VTi<sub>2</sub>C<sub>2</sub>N (space group No. 164), keeping the HfTi<sub>2</sub>C<sub>2</sub>N lattice
functional: PBEsol
resistivity times mean free path, ρλ (along c): 25.46 10⁻¹⁶ Ω m²

YNi<sub>2</sub>B<sub>2</sub>C (space group No. 139), at p = 9 GPa
functional: PBE
resistivity times mean free path, ρλ (along c): 12.84 10⁻¹⁶ Ω m²

VMo<sub>2</sub>N<sub>3</sub> (space group No. 155)
functional: PBE
resistivity times mean free path, ρλ (along c): 6.053 10⁻¹⁶ Ω m²

CaCo2Ge2 (space group I4/mmm)
functional: PBEsol
resistivity times mean free path, ρλ (along c): 13.24 10⁻¹⁶ Ω m²

Cu<sub>2</sub>AlSe<sub>2</sub> (space group No. 139)
functional: PBEsol
resistivity times mean free path, ρλ (along c): 15.60 10⁻¹⁶ Ω m²

YAu<sub>2</sub>P<sub>2</sub> (space group No. 139)
functional: PBE
resistivity times mean free path, ρλ (along c): 6.673 10⁻¹⁶ Ω m²

Fe<sub>2</sub>YSi<sub>2</sub> (space group No. 139), keeping the Fe<sub>2</sub>ZrSi<sub>2</sub> lattice
functional: PBEsol
resistivity times mean free path, ρλ (along c): 7.209 10⁻¹⁶ Ω m²